According to r2SCAN meta-GGA, CaLaRh₂Al (No. 44) has a bare Drude plasma energy of 3.52 eV, a smallest eigenvalue of the unscreened plasma frequency tensor of 2.49 eV, a lowest plasmon energy of 9.07 eV, a solar-weighted absorptance of an optically thick sample of 44 %, a visible light transmission (VLT) through a 10 nm film of 32 % and a bandwidth of hyperbolic dispersion of 0.00 eV.